When Ba4BiAsO8 [Cmmm] (-1.5% uniaxial strain along [100]) is calculated with r2SCAN-L, the E(ε) − E(0) is 1.712 meV atom⁻¹ and the σ (uniaxial, tension positive) is -1.954 GPa.

We ran SevenNet-l3i5 (machine-learned potential) on CsWBr6 (cesium hexabromotungstate(V)) [R-3m] (+1.5% (0001) biaxial strain) and found that its E(ε) − E(0) is 0.413 meV atom⁻¹ and its average of the two in-plane principal stresses (tension taken as positive) is 0.107 GPa.

When AgCdY2 [P4/mmm] (+2.4% (001) biaxial strain) is calculated with WC (remark: doubtful), the E(ε) − E(0) is 6.179 meV atom⁻¹.

When Ba3O9SrTa2 [P-3m1] (+2% (0001) biaxial strain, out-of-plane dimension fixed) is calculated with PET-OMat-S (machine-learned potential), the E(ε) − E(0) is 9.799 meV atom⁻¹ and the average of the two in-plane principal stresses (tension taken as positive) is 4.657 GPa.

When F7K3Zn2 [I4/mmm] (+1.6% (100) biaxial strain) is calculated with PBEsol, the E(ε) − E(0) is 2.484 meV atom⁻¹ and the average of the two in-plane principal stresses (tension taken as positive) is 1.657 GPa.

When Pb4S4SeSn [R-3m] (+1% (0001) biaxial strain) is calculated with vdW-DF-cx, the E(ε) − E(0) is 1.205 meV atom⁻¹ and the average of the two in-plane principal stresses (tension taken as positive) is 0.763 GPa.

We ran PBEsol on Cu2SiS3 [Cmc21] (+2% uniaxial strain along [100], other dimensions held) and found that its E(ε) − E(0) is 3.085 meV atom⁻¹ and its σ (uniaxial, tension positive) is 2.867 GPa.

When Bi2OS2 [P4/nmm] (+3% (110) biaxial strain) is calculated with r2SCAN+D3(BJ), the E(ε) − E(0) is 17.60 meV atom⁻¹ and the average of the two in-plane principal stresses (tension taken as positive) is 3.982 GPa.

We ran TM on NiAs-type CuSn (-2.4% (10-10) biaxial strain) (remark: doubtful) and found that its E(ε) − E(0) is 8.911 meV atom⁻¹.

We ran PBEsol on Al2B2GaSb5 [R3m] (-0.5% strain applied along the [0001] axis) and found that its E(ε) − E(0) is 0.250 meV atom⁻¹ and its σ (uniaxial, tension positive) is -0.660 GPa.

We ran r2SCAN on Ba2Cu3AgO4 [C2/m] (+2% uniaxial strain along [010], other dimensions held) and found that its E(ε) − E(0) is 2.182 meV atom⁻¹ and its σ (uniaxial, tension positive) is 1.996 GPa.

When Ba4Se3Te [I4/mmm] (+0.5% uniaxial strain along [110]) is calculated with WC, the E(ε) − E(0) is 0.094 meV atom⁻¹ and the σ (uniaxial, tension positive) is 0.219 GPa.

When AgAuPt2 [P2/m] (+2% (001) biaxial strain, out-of-plane dimension fixed) is calculated with PET-MAD-S 1.6 (machine-learned potential), the E(ε) − E(0) is 16.45 meV atom⁻¹ and the average of the two in-plane principal stresses (tension taken as positive) is 7.588 GPa.

When CdInPSe [R3m] (uniaxial ε_[0001] = -4.5%, ε_⊥ = 0) is calculated with PET-OMAD-S (machine-learned potential), the E(ε) − E(0) is 18.03 meV atom⁻¹ and the σ (uniaxial, tension positive) is -4.881 GPa.

When AlPSi [R3m] (+2.25% (11-20) biaxial strain) is calculated with r2SCAN, the E(ε) − E(0) is 12.60 meV atom⁻¹ and the average of the two in-plane principal stresses (tension taken as positive) is 4.293 GPa.

When BGaP2 [R3m] (uniaxial ε_[1-100] = +3%, ε_⊥ = 0) is calculated with r2SCAN+D3(BJ), the E(ε) − E(0) is 9.151 meV atom⁻¹ and the σ (uniaxial, tension positive) is 6.082 GPa.

We ran rigid-ion Morse (force field) on SrTiO3 [R-3] (+3% biaxial strain in the (10-10) plane, other dimensions held) and found that its E(ε) − E(0) is 19.35 meV atom⁻¹ and its average of the two in-plane principal stresses (tension taken as positive) is 6.965 GPa.

We ran r2SCAN on YAP (yttrium orthoaluminate) (+1.2% strain applied along the [100] axis) and found that its E(ε) − E(0) is 1.109 meV atom⁻¹ and its σ (uniaxial, tension positive) is 2.901 GPa.

We ran LDA on MgCdZn2Se2S2 [C2] (-2.25% biaxial strain in the (001) plane, other dimensions held) and found that its E(ε) − E(0) is 10.79 meV atom⁻¹ and its average of the two in-plane principal stresses (tension taken as positive) is -3.535 GPa.

We ran PBEsol on MgN2Zr [I41/amd] (-3% (001) biaxial strain, out-of-plane dimension fixed) and found that its E(ε) − E(0) is 38.46 meV atom⁻¹ and its average of the two in-plane principal stresses (tension taken as positive) is -19.65 GPa.

When CsBrF6 (cesium hexafluorobromate) [R-3m] (+1.5% (11-20) biaxial strain) is calculated with r2SCAN, the E(ε) − E(0) is 0.570 meV atom⁻¹ and the average of the two in-plane principal stresses (tension taken as positive) is 0.313 GPa.

We ran MACE-MPA-0 (machine-learned potential) on OSZn2 [I-42d] (-3.6% (100) biaxial strain) and found that its E(ε) − E(0) is 12.22 meV atom⁻¹ and its average of the two in-plane principal stresses (tension taken as positive) is -3.542 GPa.

We ran LDA on Ga2AlNP2 [Imm2] (-3% biaxial strain in the (001) plane) and found that its E(ε) − E(0) is 16.91 meV atom⁻¹ and its average of the two in-plane principal stresses (tension taken as positive) is -5.632 GPa.

We ran SevenNet-l3i5 (machine-learned potential) on AsNbPTa [Pc] (+1.5% (010) biaxial strain, out-of-plane dimension fixed) and found that its E(ε) − E(0) is 9.911 meV atom⁻¹ and its average of the two in-plane principal stresses (tension taken as positive) is 6.002 GPa.